DFT results

We ran DFT (r2SCAN) on Cd3Ta2O8 (C2/c) and found that its hydrogenic donor binding energy is 37.2 meV, its orbit radius of a donor electron in the hydrogenic model is 11.3 angstrom and its ε_static (point-charge screening) is 17.3.
We ran r2SCAN+rVV10 on Mg3Te2Se (Cmc2_1) and found that its hydrogenic donor binding energy is 57.3 meV, its orbit radius of a donor electron in the hydrogenic model is 17.5 angstrom and its ε_static (point-charge screening) is 7.2.
When Y3CuGeSe7 (P6_3) is calculated with DFT (r2SCAN), the hydrogenic donor binding energy is 28.9 meV, the orbit radius of a donor electron in the hydrogenic model is 15.1 angstrom and the ε_static (point-charge screening) is 16.4.
When Cd4ZnS5 (I-4) is calculated with DFT (r2SCAN), the hydrogenic donor binding energy is 29.4 meV, the orbit radius of a donor electron in the hydrogenic model is 26.9 angstrom and the ε_static (point-charge screening) is 9.0.
When In5As3Se3 (Pmm2) is calculated with r2SCAN+rVV10, the hydrogenic donor binding energy is 6.1 meV, the orbit radius of a donor electron in the hydrogenic model is 89.7 angstrom and the ε_static (point-charge screening) is 13.1.
When CsBO2 (R-3c) is calculated with DFT (r2SCAN), the hydrogenic donor binding energy is 245.21 meV, the orbit radius of a donor electron in the hydrogenic model is 4.8 angstrom and the ε_static (point-charge screening) is 7.5.
When Ca3Ga2P4 (C2/c) is calculated with DFT (r2SCAN), the hydrogenic donor binding energy is 21.7 meV, the orbit radius of a donor electron in the hydrogenic model is 17.9 angstrom and the ε_static (point-charge screening) is 18.3.
We ran DFT (LDA) on Ca3Ga3N5 (P-1) and found that its hydrogenic donor binding energy is 12.5 meV, its orbit radius of a donor electron in the hydrogenic model is 31.4 angstrom and its ε_static (point-charge screening) is 18.3.
When BaGa2Se4 (Cccm) is calculated with r2SCAN+rVV10, the hydrogenic donor binding energy is 72.6 meV, the orbit radius of a donor electron in the hydrogenic model is 11.3 angstrom and the ε_static (point-charge screening) is 9.0.
When chalcopyrite AgAlS2 is calculated with DFT (r2SCAN), the hydrogenic donor binding energy is 62.0 meV, the orbit radius of a donor electron in the hydrogenic model is 15.3 angstrom and the ε_static (point-charge screening) is 7.6.
We ran DFT (r2SCAN) on Zn2In2O5 (R3m) and found that its hydrogenic donor binding energy is 17.1 meV, its orbit radius of a donor electron in the hydrogenic model is 30.9 angstrom and its ε_static (point-charge screening) is 13.6.
When Ho2Be2SiO7 (P-42_1m) is calculated with DFT (r2SCAN), the hydrogenic donor binding energy is 106.39 meV, the orbit radius of a donor electron in the hydrogenic model is 6.6 angstrom and the ε_static (point-charge screening) is 10.6.
We ran DFT (r2SCAN) on stannite Cu2CdGeS4 and found that its hydrogenic donor binding energy is 16.9 meV, its orbit radius of a donor electron in the hydrogenic model is 39.1 angstrom and its ε_static (point-charge screening) is 10.9.
We ran r2SCAN+rVV10 on BaSn3S4 (Pm) and found that its hydrogenic donor binding energy is 11.4 meV, its orbit radius of a donor electron in the hydrogenic model is 25.3 angstrom and its ε_static (point-charge screening) is 23.8.
We ran r2SCAN+rVV10 on CdZn4Te5 (I-4) and found that its hydrogenic donor binding energy is 14.0 meV, its orbit radius of a donor electron in the hydrogenic model is 49.2 angstrom and its ε_static (point-charge screening) is 10.4.
We ran r2SCAN+rVV10 on Hg3In2Se5S (R3) and found that its hydrogenic donor binding energy is 4.3 meV, its orbit radius of a donor electron in the hydrogenic model is 102.3 angstrom and its ε_static (point-charge screening) is 16.3.